MgO: MgO with 3 N added, in charge state +1, structure db6b38; PBEsol; energy relative to the starting structure 2.15 eV
Ba3BiAlO3 in P21/m; r2SCAN+rVV10; enthalpy of formation -2.57 eV per atom
Be2C in Fm-3m, (1 1 1)-oriented surface; r2SCAN+rVV10; γ_surf 1.74 J m⁻²
Cs3B2C6 in R-3m; r2SCAN+rVV10; ρ 2.26 g/cm3; crystal binding energy relative to isolated atoms 5.65 eV per atom; density of states at the Fermi level 0.36 per eV per atom